Calculated properties

Crystal; Symmetry; Case; Theory; Computed energy gap [eV]
Ca₄AsBiO; I4mm, no. 107; on the lattice of Ca4AsSbO; hybrid DFT (HSE06); 1.72
CoNbO₃; R3̄, no. 148; -; rVV10+U; 0.57